Calculated properties

Compound; Symmetry; Theory; Volume [Å³ per atom]
Zr₂AgAl; I4/mmm; DFT-r2SCAN; 19.6
PdCu₃Zn₄; I4/mmm; DFT-r2SCAN; 12.9
W₃MoTe₂Se₄S₂; P3m1; r²SCAN+rVV10; 21.1
BiMgAtO6; P312; DFT-r2SCAN; 13.7
BiCrSe2; R-3m; r²SCAN+rVV10; 24.4
Sr₄AgSn₈; Pmm2; DFT-r2SCAN; 31.4
Cs₂IrI₂Cl₄; I4/mmm; r²SCAN+rVV10; 31.7
ZnCo3(P2O7)2; P21/c; r²SCAN+U; 10.7
Ra₂PbTeO₆; Fm3̄m; DFT-r2SCAN; 16.8
La3YTe6; R-3; r²SCAN+rVV10; 37.0
Ca₂AuGa₄Al₃; P4̄m2; DFT-r2SCAN; 19.9
MnTa₃S₈; P6₃mc; DFT-r2SCAN; 20.3
Sc₂Zr₃Zn₂; R3m; DFT-r2SCAN; 20.7
Ca₂EuIrO₆; R3̄; DFT-r2SCAN; 13.4
YNi3P2; C2/m; DFT-r2SCAN; 13.5
TaVMo; P4/nmm; DFT-r2SCAN; 15.6